DFT results

* gaseous PdCl2(PMe3), name: dichloro(trimethylphosphine)palladium: B2GP-PLYP-D3(BJ)//ωB97X-D3(BJ) (remark: not checked against measurements) vertical ionization potential 8.79 eV, ionization energy (adiabatic) 8.58 eV, vertical EA 1.29 eV, adiabatic electron affinity 1.80 eV, vertical detachment energy (VDE) of the anion 2.41 eV
* amorphous InGaZnO4, O atom (neighbours In at 2.07 Å (which has 5 O), In at 2.11 Å (5 O), In at 2.18 Å (6 O)), defect-free, quenched sample 2, 1 eV broadening, energy scale calibrated to ZnO's measured peak: r2SCAN with a full core hole (remark: such values missed their lab check; a learned potential made the glass) oxygen K-edge XAS onset (0.25 Mb cross-section threshold) 531.23 eV, intensity-weighted mean energy of the O K-edge absorption (528–548 eV) 538.28 eV, energy of the 1st of 4 peaks in the oxygen K-edge X-ray absorption spectrum 532.7 eV, O K-edge XAS peak position (peak 2 of 4) 536.5 eV, position of the 3rd of 4 oxygen K-edge X-ray absorption peaks 539.1 eV, position of the 4th of 4 absorption peaks at the O K edge 543.6 eV
* SiO2 on fully relaxed (001) Si0.5Ge0.5, Si atom (bonded to 1 O at 1.68 Å and 3 Si at 2.33 to 2.44 Å; 0.8 Å into the Si0.5Ge0.5 from the interface) in a stack: r2SCAN ΔSCF on HSE06 geometries (remark: atoms' shifts narrowly missed their lab check; one small model of the interface; the alloy is an ordered stand-in; the frozen core made Si's shifts 12% too large in test molecules) Si 2p BE shift (reference: mean peak position inside the Si0.5Ge0.5) 0.70 eV
* amorphous SiO2 with 4.1 OH/nm², reaction O-H* + Ru(cymene)(chd) → O-Ru(cymene)(chd·H)* (Ru(cymene)(chd) = (1,3-cyclohexadiene)(p-cymene)ruthenium) at a full inhibitor layer of acetic acid (bound by AcOH + OH* → C2H3O2* + H2O; 3.4 per nm²), 10 Pa gas pressure, 1.45 nm² cell: transition-state theory on rev-vdW-DF2//r2SCAN+rVV10 (remark: not checked against measurements; a spectator ligand has slipped on or left its metal; no saddle was found; one patch of a glass that a learned potential made; the product can fall back, so it assumes a further step that takes 1 s; the products lie above the transition state; the slab has a lower form; with estimated vibrations) base-10 logarithm of the per-site net rate in s⁻¹ at 150 °C, assuming no competing reactions -32.6, base-10 logarithm of the per-site net rate in s⁻¹ at 250 °C, assuming no competing reactions -29.5, base-10 logarithm of the per-site net rate in s⁻¹ at 350 °C, assuming no competing reactions -27.4